First-principles data

Al4NbTi(0 1 0) surface in Amm2, 7.8 Å film by GGA-PBE -> E_surf 1.92 J/m2
Ge2Si5C in Pm, neutral V_Si center (site 3 of 5), 32-atom cell by GGA-PBE -> electronic DOS in a window of about ±0.4 eV centered on the Fermi energy 0.236 states/eV per atom
orthorhombic MoO3, atomically thin sheet, 1 layer by LDA -> electron affinity (EA) 7.50 eV [measured: MoO3 (Pnma): electron affinity 6.4 eV]
HfZrTiN3 in P3m1, Na substituting for Zr, 1 in 4 by GGA-PBE -> energy of substitution 2.07 eV
TiHfN(0 1 0) surface in Cmmm, 14.9 Å film by GGA-PBEsol -> E_surf 2.86 J/m2
SnZnO3 in C2/m by GGA-PBEsol -> static dielectric constant ε0 10.6
CuLaOS(1 0 0) surface in P4/nmm, 8.0 Å film by GGA-PBE -> E_vac − E_VBM 3.97 eV
Ni4ReMo(1 0 0) surface in C2/m, 15.3 Å film by GGA-PBE -> avg. NN distance rNN 2.521 Å, slab thickness d between the centres of the outermost atoms 13.84 Å, shortest interatomic distance d_min 2.493 Å